r2SCAN+rVV10 gives the reaction O-H* + MoCl5 → O-MoCl4* + HCl at a full inhibitor layer of acetic acid (bound by AcOH + OH* → C2H3O2* + H2O; 0.7 per nm²) on methylated amorphous SiO2 (a model of SiOCH), with 2.8 Si-CH3 and 1.4 OH per nm² (1.45 nm² cell) (remark: one patch of a glass that a learned potential made; the slab may have a lower form) a q_Bader of the reacting O atom at the transition state of -1.35 e, a q_Bader of the reacting H atom at the transition state of 0.51 e, a q_Bader of the reacting Mo atom at the transition state of 2.18 e and a q_Bader of the reacting Cl atom at the transition state of -0.48 e. r2SCAN+rVV10 predicts that the reaction O-H* + MoO2Br2 → O-MoO2Br* + HBr at a full inhibitor layer of bis(dimethylamino)dimethylsilane (bound by SiMe2(NMe2)2 + H* → SiC4H12N* + C2H7N; 1.8 per nm²), less one molecule per cell, on a-Al₂O₃ slab with 7.2 surface OH per nm² (in-plane cell area 1.11 nm²) (remark: one patch of a glass that a learned potential made; the slab has a lower form) has a q_Bader of the reacting O atom at the transition state of -1.27 e, a q_Bader of the reacting H atom at the transition state of 0.51 e, a q_Bader of the reacting Mo atom at the transition state of 2.51 e and a q_Bader of the reacting Br atom at the transition state of -0.62 e.